Calculated properties

When rhombohedral Zr₂FePt₃ [#166] is calculated with MACE-MPA-0 (machine-learned potential), the E_form is -0.74 eV per atom.

We ran SCAN on SnCdSTe [Pmn21] (remark: doubtful: it includes the strain energy of another functional's geometry) and found that its E_form is -0.31 eV per atom.

We ran r²SCAN+rVV10 on trigonal Ge₂SbInTe₅ [#156] (10% unlike-species pairs, P3m1 ordering) and found that its E_form is -0.15 eV per atom.

When tetragonal Fe₅Co₆Pt₂Cu [#99] is calculated with r2SCAN meta-GGA (remark: doubtful: it includes the strain energy of another functional's geometry), the E_form is -0.16 eV per atom.

We ran PBE+D3(BJ) on rhombohedral MoReS₄ [#160] and found that its E_form is -0.68 eV per atom.

When orthorhombic In₃AsSb₂ [#44] is calculated with revPBE+D3(BJ), the E_form is -0.02 eV per atom.

When Cs2BaTiS4 [P-3m1] is calculated with DFT (PBEsol) (remark: doubtful: it includes the strain energy of another functional's geometry), the E_form is -1.21 eV per atom.

When monoclinic InLiO [#12] is calculated with MACE-MPA-0 (machine-learned potential), the E_form is -1.19 eV per atom.